Calculated properties

## Ti6O11 (C2/m), (20-3) surface
r2SCAN results
WF: 4.15 eV

## (10-10)-oriented SbTe3 surface (P-3m1, #164)
r2SCAN+rVV10 results
WF: 4.72 eV

## (11-20)-oriented NiAlO2 surface (R-3m, #166), spin-unpolarized
LDA results
WF: 4.35 eV

## Nb2Se3 (P21/m), (10-1) surface
r2SCAN results
WF: 4.80 eV

## (111)-oriented Cr2Si surface (I4/mcm, #140)
r2SCAN results
WF: 4.32 eV

## (130)-oriented PtAg2 surface (Cmcm, #63)
r2SCAN+rVV10 results
WF: 4.88 eV

## MnCo3NiAl5 (R3m), (11-20) surface
r2SCAN results
WF: 4.70 eV

## (10-10)-oriented Zr5Bi3 surface (P6_3/mcm, #193)
r2SCAN+rVV10 results
WF: 4.02 eV